First-principles data

Cu$_2$ZnSnTe$_2$S$_2$ in C2 | r2SCAN+rVV10 | LTC in the direction of easiest heat flow at 300 K from the phonon Boltzmann equation at the r2SCAN level: 7.32 W/mK